DFT results

Mn4Al5Si3 in Cm; r2SCAN; heat of formation -0.24 eV/atom
copper vanadium selenide in I-42m; r2SCAN; heat of formation -0.43 eV/atom
α-dibismuth trimolybdenum dodecaoxide; HSE06; calculated smallest direct gap 3.72 eV [experimental value: band gap 2.88 eV]
BaCuTeF in P4/nmm; r2SCAN; density ρ 6.27 g/cc; formation energy with respect to competing phases -10 meV per atom; cohesive energy Ec 4.40 eV/atom
Au7GeTcSb7F48 in P1; r²SCAN+rVV10 (remark: the magnetic order is undecided); max. atomic moment 3.58 Bohr magnetons; magnetisation μ0M 0.06 T; FM stabilisation energy against the most favourable competing order 0.0 meV per magnetic atom
Ca2ZnO3 in Cmc21; HSE06; calculated band gap 4.08 eV
potassium disilicate in P21/c; r2SCAN; density ρ 2.46 g/cc; formation energy with respect to competing phases -20 meV per atom; cohesive energy Ec 5.54 eV/atom [experimental value: K2Si2O5 (orthorhombic): density 2.46 g/cm³]
zirconium dioxide in Pbca; r2SCAN; density ρ 5.77 g/cc; formation energy with respect to competing phases -360 meV per atom; cohesive energy Ec 7.53 eV/atom [experimental value: ZrO2 (monoclinic, P21/c): cohesive energy 7.63 eV per atom (atomization enthalpy at 298 K, thermochemical cycle); ZrO2 (α, monoclinic, P21/c): density 5.68 g/cm³ (293 K)]
AgBe4SbO7 in P63mc, elements: metals; r2SCAN; E_form of the lowest-energy stoichiometric antisite pair 4.69 eV
MgCr9Te10 in P-3m1, H_i defect; r2SCAN; binding energy of a single interstitial H atom -0.93 eV; volume change on inserting one H atom 6.4 Å^3; change in total magnetic moment of the cell on adding one H atom -1 Bohr magnetons
ZrCuSiAs-type LaZnAsO (101) surface; r2SCAN; surface energy σ 0.85 J/m^2
digallium pentatelluride in I4/m; r²SCAN+rVV10; density ρ 5.87 g/cc; formation energy with respect to competing phases -15 meV per atom; cohesive energy Ec 2.94 eV/atom [experimental value: density 5.85 g/cm³ (tetragonal, single crystal, directly measured density)]